We ran DFT-r2SCAN on PbSb<sub>3</sub> (R-3m) and found that its density ρ is 7.296 g/cm³, its mean nearest-neighbor separation is 2.918 Å, its unit cell dimension a is 8.773 Å, its lattice constant c is 11.73 Å and its Pb-site bond length averaged over the 6 nearest neighbours is 3.214 Å. We ran DFT-PBEsol on Co<sub>3</sub>PtNi<sub>2</sub> (P3m1) and found that its density ρ is 11.85 g/cm³, its mean nearest-neighbor separation is 2.449 Å, its unit cell dimension a is 2.558 Å, its lattice constant c is 12.10 Å and its Co-site bond length averaged over the 12 nearest neighbours is 2.508 Å. We ran DFT-PBEsol on Al7Ni5 (Pmm2) and found that its density ρ is 5.189 g/cm³, its mean nearest-neighbor separation is 2.435 Å, its unit cell dimension a is 2.804 Å, its unit-cell parameter b is 7.845 Å, its lattice constant c is 7.018 Å and its Al-site bond length averaged over the 12 nearest neighbours is 2.684 Å. When Ti<sub>3</sub>Ni<sub>3</sub>PtAs<sub>4</sub> (Cm) is calculated with DFT-r2SCAN, the density ρ is 7.477 g/cm³, the mean nearest-neighbor separation is 2.410 Å, the unit cell dimension a is 8.016 Å, the unit-cell parameter b is 8.056 Å, the lattice constant c is 6.849 Å and the cell angle beta (conventional cell) is 125.1 °. When NbNiSi (P4/nmm) is calculated with DFT-r2SCAN, the density ρ is 7.386 g/cm³, the mean nearest-neighbor separation is 2.413 Å, the unit cell dimension a is 3.551 Å, the lattice constant c is 6.407 Å and the closest interatomic contact involving nickel is 2.297 Å. We ran DFT-r2SCAN on MnIrCoPb (F-43m) and found that its density ρ is 13.75 g/cm³, its mean nearest-neighbor separation is 2.720 Å, its unit cell dimension a is 6.283 Å and its Pb-site bond length averaged over the 8 nearest neighbours is 2.720 Å. When Hf2Al2NbN5 (R-3m) is calculated with DFT-r2SCAN, the density ρ is 9.327 g/cm³, the mean nearest-neighbor separation is 2.133 Å, the unit cell dimension a is 3.051 Å, the lattice constant c is 38.02 Å and the Al-site bond length averaged over the 6 nearest neighbours is 2.096 Å. We ran DFT-HSE06 on La4PdO8 (Cmmm) and found that its density ρ is 7.093 g/cm³, its mean nearest-neighbor separation is 2.121 Å, its unit cell dimension a is 5.444 Å, its unit-cell parameter b is 12.64 Å, its lattice constant c is 5.374 Å and its Pd-site bond length averaged over the 6 nearest neighbours is 1.972 Å. When rhombohedral lanthanum ferrite (R-3c) (+2% uniaxial strain along [11-20]) is calculated with DFT-r2SCAN, the density ρ is 6.542 g/cm³, the mean nearest-neighbor separation is 2.095 Å and the average lateral strain is -0.543 %. Measurements on unstrained LaFeO3 (orthorhombic perovskite, Pbnm setting, Pnma) find a density of 6.656 g/cm³ (X-ray density). We ran r2SCAN+D3(BJ) on HfTaSe4 (P-3m1) and found that its density ρ is 7.947 g/cm³, its mean nearest-neighbor separation is 2.626 Å, its unit cell dimension a is 3.620 Å, its lattice constant c is 12.43 Å and its Hf-site bond length averaged over the 6 nearest neighbours is 2.637 Å. When Mg2ScTiIr2Zn2 (P-4m2) is calculated with DFT-r2SCAN, the density ρ is 8.626 g/cm³, the mean nearest-neighbor separation is 2.703 Å, the unit cell dimension a is 4.447 Å, the lattice constant c is 6.393 Å and the Sc-site bond length averaged over the 8 nearest neighbours is 2.802 Å. We ran DFT-PBEsol on Al<sub>4</sub>Pb (P-3m1) and found that its density ρ is 5.249 g/cm³, its mean nearest-neighbor separation is 2.878 Å, its unit cell dimension a is 3.087 Å, its lattice constant c is 12.08 Å and its Al-site bond length averaged over the 12 nearest neighbours is 3.013 Å. When BaSBr (C2/m) is calculated with DFT-HSE06, the density ρ is 3.914 g/cm³, the mean nearest-neighbor separation is 2.806 Å, the unit cell dimension a is 7.447 Å, the unit-cell parameter b is 7.028 Å, the lattice constant c is 8.124 Å and the cell angle beta (conventional cell) is 95.70 °. When rutile chromium dioxide is calculated with DFT-r2SCAN (remark: not the ground state), the density ρ is 4.903 g/cm³, the mean nearest-neighbor separation is 1.886 Å, the unit cell dimension a is 4.445 Å, the lattice constant c is 2.880 Å and the Cr-site bond length averaged over the 6 nearest neighbours is 1.899 Å. Experiment gives it a density of 4.89 g/cm³ (rutile, X-ray density) and a = 4.421 Å (rutile). We ran DFT-r2SCAN on Ti<sub>5</sub>Pb<sub>3</sub> (P6<sub>3</sub>/mcm) and found that its density ρ is 8.945 g/cm³, its mean nearest-neighbor separation is 2.780 Å, its unit cell dimension a is 8.172 Å, its lattice constant c is 5.527 Å and its Pb-site bond length averaged over the 11 nearest neighbours is 2.975 Å. We ran HSE06+D3 on GeS2 (P21/c) and found that its density ρ is 2.962 g/cm³, its mean nearest-neighbor separation is 2.214 Å, its unit cell dimension a is 6.407 Å, its unit-cell parameter b is 8.138 Å, its lattice constant c is 6.040 Å and its cell angle beta (conventional cell) is 103.2 °. In the lab, GeS2 (orthorhombic, Fdd2) shows a density of 2.94 g/cm³ (single crystal). We ran DFT-PBEsol on Mn<sub>7</sub>Ga (I4/mmm) and found that its density ρ is 8.655 g/cm³, its mean nearest-neighbor separation is 2.358 Å, its unit cell dimension a is 3.830 Å, its lattice constant c is 11.89 Å and its average distance from the Mn site to its first coordination shell is 2.532 Å. When LiNCO (Cmcm) is calculated with r2SCAN+D3(BJ), the density ρ is 2.021 g/cm³, the mean nearest-neighbor separation is 1.408 Å, the unit cell dimension a is 3.151 Å, the unit-cell parameter b is 9.716 Å, the lattice constant c is 5.256 Å and the Li-site bond length averaged over the 2 nearest neighbours is 2.047 Å. We ran DFT-r2SCAN on Rh2Cu7 (P-31m) and found that its density ρ is 9.944 g/cm³, its mean nearest-neighbor separation is 2.530 Å, its unit cell dimension a is 4.465 Å, its lattice constant c is 6.292 Å and its Rh-site bond length averaged over the 12 nearest neighbours is 2.591 Å. We ran DFT-PBEsol on cotunnite-type magnesium hydride and found that its density ρ is 1.801 g/cm³, its mean nearest-neighbor separation is 1.987 Å, its unit cell dimension a is 5.274 Å, its unit-cell parameter b is 3.082 Å, its lattice constant c is 5.972 Å and its Mg-site bond length averaged over the 9 nearest neighbours is 2.116 Å. Experiment gives MgH2 (P42/mnm) a density of 1.4 g/cm³. When CsLi3S2 (P-4m2) is calculated with DFT-PBEsol, the density ρ is 2.600 g/cm³, the mean nearest-neighbor separation is 2.764 Å, the unit cell dimension a is 4.594 Å, the lattice constant c is 6.592 Å and the Li-site bond length averaged over the 4 nearest neighbours is 2.764 Å. We ran DFT-r2SCAN on Sc<sub>4</sub>Se (Cmce) and found that its density ρ is 3.482 g/cm³, its mean nearest-neighbor separation is 2.650 Å, its unit cell dimension a is 6.972 Å, its unit-cell parameter b is 12.79 Å, its lattice constant c is 5.534 Å and its Se-site bond length averaged over the 6 nearest neighbours is 2.646 Å. When Ti<sub>2</sub>MnIr<sub>2</sub>PdMg<sub>2</sub> (P-4m2) is calculated with DFT-r2SCAN, the density ρ is 9.441 g/cm³, the mean nearest-neighbor separation is 2.694 Å, the unit cell dimension a is 4.405 Å, the lattice constant c is 6.254 Å and the Mg-site bond length averaged over the 14 nearest neighbours is 2.880 Å. When C12H16Cl2AgN4O2 (P-1) is calculated with r2SCAN+D3(BJ), the density ρ is 1.919 g/cm³, the mean nearest-neighbor separation is 1.243 Å, the unit cell dimension a is 3.784 Å, the unit-cell parameter b is 7.928 Å, the lattice constant c is 12.41 Å and the Ag-site bond length averaged over the 2 nearest neighbours is 2.194 Å.